{"compound": "(101) surface of α-cristobalite SiO2 with a single-silanol density of 4.9 nm⁻²", "system": "etch step (*O)3Si(OCH3) + HF(g) + H2O(g) → (*O)3SiF + CH3OH(g) + H2O(g) (HF replacing OCH3, with H2O as the proton's relay), cell area 1.63 nm²", "method": "HSE06-D3(BJ)//r²SCAN+rVV10", "remark": "r2SCAN+rVV10 missed its lab check on barriers", "energy barrier from the adsorbed reactants to the transition state [eV]": 1.37, "relative TS energy (separated reactants = 0) [eV]": 0.00, "transition-state energy relative to the adsorbed products [eV]": 1.17, "overall activation barrier including desorption (largest uphill energy difference from any state to a later one) [eV]": 1.37}
{"compound": "amorphous InGaZnO4", "system": "O atom (bonded to 2 In, 1 Ga and 1 Zn; 3.97 Å from the defect) at interstitial H (charge -1; as H on metal; nearest metals Zn at 1.6 Å, In at 2.1 Å, Zn at 2.8 Å, In at 3.0 Å and Ga at 3.3 Å)", "method": "HSE06 on r²SCAN geometries", "remark": "such values missed their lab check; a learned potential made the glass; usually not the lowest form at this charge", "C_Q (e²qQ/h) of ¹⁷O [MHz]": 3.46}